BIr (space group Pm$\bar{3}$m, no. 221)
functional: PBE
formation enthalpy: 0.15 eV per atom